crystal & case & theory & length of the newly formed Si-Cl bond in the product [Å] & length of the newly formed Si-H bond in the product [Å] \\
\hline
Si(100)-(2×1), with one Cl on each dimer atom & etch step (*Ge)(*Si)(*SiCl)SiCl + HCl(g) → (*Ge)(*Si)SiCl2 + *SiHCl (HCl breaking the Si-Si dimer bond; Ge in place of one of the site's Si neighbours), 1.18 nm² cell & r²SCAN+rVV10 & 2.06 & 1.50 \\